{"formula": "freestanding (111)-oriented Hf0.5Zr0.5O2 thin film 4 cation layers thick, cut from the ferroelectric orthorhombic Pca2_1 phase", "case": "polar axis c, Hf and Zr in alternate planes, with 1 × (OH⁻ added on the positive face and H⁺ added on the negative face) per 45 Å² cell", "xc": "r2SCAN+rVV10", "remark": "not checked against measurements", "polar displacement in the film's middle as a share of the bulk's (along the bulk's direction) [%]": 107, "polar displacement of the cations relative to the anions in the film's middle (in-plane magnitude) [Å]": 0.248, "polar displacement of the cations relative to the anions in the film's middle (toward the positive face) [Å]": 0.186}